Sn<sub>5</sub>GaMn<sub>6</sub>Sc in P-6m2
functional: DFT-r2SCAN
formation energy from the elements: -0.2 eV per atom

RhTa in P4/mmm
functional: DFT-PBEsol
formation energy from the elements: -0.5 eV per atom

Zr<sub>4</sub>YSr<sub>23</sub>O<sub>32</sub> in Cmmm
functional: DFT-r2SCAN
formation energy from the elements: -3.2 eV per atom

RuCd<sub>16</sub>Si<sub>15</sub>N<sub>32</sub> in P1
functional: DFT-r2SCAN
formation energy from the elements: -0.6 eV per atom

BaPd2As2 in I4/mmm
functional: DFT-r2SCAN
formation energy from the elements: -0.9 eV per atom

Zn3N2 in Ia-3, no spin
functional: DFT-r2SCAN
formation energy from the elements: 0.0 eV per atom
expt.: Zn3N2 (cubic, Ia-3): formation enthalpy = -22.6 kJ/mol (298 K)

Nb<sub>32</sub>SnMg<sub>15</sub>O<sub>96</sub> in C2
functional: DFT-r2SCAN
formation energy from the elements: -3.0 eV per atom

CaFe2O4-type strontium yttrate
functional: DFT-HSE06
formation energy from the elements: -3.4 eV per atom

LaAgSi2 in Cmcm
functional: DFT-r2SCAN
formation energy from the elements: -0.6 eV per atom

NiLa in Cmcm, without spin polarization
functional: DFT-r2SCAN
formation energy from the elements: -0.3 eV per atom
expt.: NiLa (Cmcm): formation enthalpy = -49.6 kJ/mol (298 K, high temperature calorimetry)

HgIr<sub>16</sub>Hf<sub>15</sub>La<sub>8</sub> in P-4m2, without spin polarization
functional: DFT-r2SCAN
formation energy from the elements: -0.9 eV per atom

Mo<sub>2</sub>WO<sub>8</sub> in Cmmm
functional: r2SCAN+rVV10
formation energy from the elements: -2.2 eV per atom

Cu<sub>2</sub>BaGeS<sub>4</sub> in P3<sub>1</sub>21
functional: r2SCAN+rVV10
formation energy from the elements: -1.0 eV per atom

AgIn<sub>8</sub>P<sub>7</sub>F<sub>48</sub> in P1
functional: DFT-r2SCAN
formation energy from the elements: -2.6 eV per atom

Mg5AgGa2 in Pbam
functional: DFT-r2SCAN
formation energy from the elements: -0.1 eV per atom

Sc4Sb3Se in Cmmm
functional: DFT-r2SCAN
formation energy from the elements: -1.3 eV per atom

InPd<sub>2</sub>Pr in P6<sub>3</sub>/mmc
functional: DFT-r2SCAN
formation energy from the elements: -0.8 eV per atom

Ga<sub>3</sub>Sc<sub>6</sub>O<sub>2</sub> in I4/mmm
functional: r2SCAN+rVV10
formation energy from the elements: -1.6 eV per atom

AlTeBr in Pnnm
functional: r2SCAN+rVV10
formation energy from the elements: -0.9 eV per atom

TlTb<sub>2</sub> in P6<sub>3</sub>/mmc, without spin polarization
functional: DFT-r2SCAN
formation energy from the elements: -0.4 eV per atom

Ba6Cd2In in Fmmm
functional: DFT (LDA)
formation energy from the elements: -0.3 eV per atom

InPtMg in Pnma
functional: DFT-r2SCAN
formation energy from the elements: -0.7 eV per atom

Ti<sub>2</sub>Ca<sub>2</sub>BaO<sub>7</sub> in I4/mmm
functional: DFT-r2SCAN
formation energy from the elements: -3.4 eV per atom

BiSc<sub>2</sub>P in P6<sub>3</sub>/mmc
functional: DFT-r2SCAN
formation energy from the elements: -1.2 eV per atom

thorium nitride fluoride in R-3m
functional: r2SCAN+rVV10
formation energy from the elements: -3.2 eV per atom

CdAs2 in P-3m1
functional: r2SCAN+rVV10
formation energy from the elements: 0.1 eV per atom
expt.: CdAs2 (I4122): formation enthalpy = -4.2 kcal/mol (298 K)

PdTi<sub>2</sub>N in P6<sub>3</sub>/mmc
functional: DFT-r2SCAN
formation energy from the elements: -1.2 eV per atom

Mn<sub>3</sub>Ti<sub>2</sub>Si in P6<sub>3</sub>/mmc
functional: DFT-r2SCAN
formation energy from the elements: -0.4 eV per atom

Cu<sub>72</sub>Si<sub>23</sub>Sb in P-6m2, without spin polarization
functional: DFT-r2SCAN
formation energy from the elements: 0.0 eV per atom

Mg2Ag30F in P4/mmm, no spin
functional: DFT-r2SCAN
formation energy from the elements: -0.1 eV per atom

Sn<sub>2</sub>Cu in Fm-3m
functional: DFT-PBEsol
formation energy from the elements: 0.0 eV per atom

Ca2CuZn2P3 in P63/mmc
functional: DFT-HSE06
formation energy from the elements: -0.9 eV per atom